β-Ga2O3 (C2/m) with 4.17% Ta occupancy of the Ga sublattice (N_Ta = 1.6×10²¹ cm⁻³), neutral dopant in a periodic supercell, site coordinated by 6 O, undoped r2SCAN lattice parameters, without SOC by LAK on r2SCAN geometries (remark: the same calculation in HSE06 missed its lab check) => optical effective mass along a of the undoped host in the rigid-band approximation at the same electron concentration 0.498 m_0, electron optical effective mass along b from the rigid bands of the pristine host at equal carrier density 0.478 m_0, Drude optical mass along a × b for the undoped host bands rigidly filled with the same number of conduction electrons 0.475 m_0
cubic Ir [#225], Ru_Ir at the ISF on the (111) plane by r2SCAN meta-GGA => Bader charge on Ru at the site closest to the fault plane 0.37 e, nearest-neighbor distance of Ru on the site nearest the fault plane 2.699 Å, Bader charge of Ru far from the fault 0.38 e, shortest interatomic distance to Ru at a site far from the fault 2.707 Å, relaxation volume Ω_rel in the bulk-like region distant from the fault -0.8 Å^3
Al(111) with 3.6×10¹⁴ H/cm² on its terrace, etch step *AlH + *H → AlH2(g) (the Al is an adatom, and takes H from the terrace), 1.10 nm^2 surface supercell by r2SCAN+rVV10 (remark: not checked against measurements) => reaction energy with the adsorbed products as the final state -0.72 eV
amorphous InGaZnO4, H atom (neighbours In at 1.72 Å (which has 4 O), Zn at 1.84 Å (5 O); nearest O at 2.50 and 2.63 Å; H at 2.21 Å) at an O vacancy holding two H (charge 0; as two H on metals; the missing O was bonded to 1 In and 2 Ga; nearest metals Ga at 2.0 Å, Ga at 2.0 Å, In at 2.4 Å, Zn at 2.9 Å and Zn at 3.0 Å) by r2SCAN meta-GGA (remark: such values missed their lab check, which had only other elements; a learned potential made the glass) => C_Q(²H) 0.084 MHz, asymmetry parameter η of the electric field gradient tensor 0.09
Ti(OMe)4 adsorbed on β-Si3N4(0001) with 6.0 NH2 and 6.0 NH per nm², molecularly adsorbed at 0.67 per nm² by rev-vdW-DF2//r2SCAN+rVV10 (remark: not checked against measurements; counts from the monomer, though the vapour can be largely dimers) => Ead (negative values indicate attraction to the surface) -0.76 eV
amorphous indium zinc oxide (1:2 In:Zn) with one O replaced by N, at an O site originally bonded to Zn at 1.93 Å, Zn at 2.07 Å, Zn at 2.07 Å, Zn at 2.15 Å, Zn at 2.16 Å by HSE06 (relaxed in HSE06) (remark: a learned potential made the glass; not checked against measurements, and a related check on crystals missed; one site in one model) => (1+/0) charge transition level below the CBM 0.59 eV, (0/1−) charge transition level below the CBM 0.84 eV, (1+/1−) charge transition level above the VBM 1.38 eV, (1+/0) charge transition level above the VBM 1.51 eV, (0/1−) charge transition level above the VBM 1.25 eV
densified vitreous SiO2, one NH3 molecule, static geometry at the minimum-energy site of one simulation cell, centre 2.37 Å from the closest atom of the guest-free glass, closest contact N···Si = 2.05 Å by r2SCAN+rVV10 (remark: the glass is a bond-switching model) => 7th highest harmonic frequency of the guest (host atoms fixed) 760 cm⁻¹, 8th highest harmonic frequency of the guest (host atoms fixed) 710 cm⁻¹, 9th highest harmonic frequency of the guest (host atoms fixed) 370 cm⁻¹, 10th highest harmonic frequency of the guest (host atoms fixed) 240 cm⁻¹, 11th highest harmonic frequency of the guest (host atoms fixed) 200 cm⁻¹, 12th highest harmonic frequency of the guest (host atoms fixed) 130 cm⁻¹
Pb_i in amorphous Si3N4, for q = +1, averaged over cells with only the lowest-energy site of each counted by r2SCAN meta-GGA (remark: a learned potential made the glass; charge or spin leaves the guest in some cells; the guest binds to a flaw of the glass in some cells) => Bader charge of Pb 1.05 e, M_tot 1 μ_B